DFT results

Calculations on the Ta_Cu + B_i defect complex in cubic copper (Cu) (Fm-3m) (periodic simulation cell of 108 sites) with PBEsol on rescaled r²SCAN geometries (remark: not checked against measurements; the lone B has another site of nearly the same energy) yield a binding energy (of the most stable configuration found, positive if they attract) of 0.411 eV.